tetragonal Cu2LiP2 [#139], -1.2% [001] uniaxial strain
functional: GGA-PBE
remark: doubtful
uniaxial stress, positive in tension: -1.841 GPa

LiNbO3-type magnesium metasilicate, [1-100] axis strained by -2.4%, remaining dimensions unchanged
functional: GGA-PBEsol
uniaxial stress, positive in tension: -12.13 GPa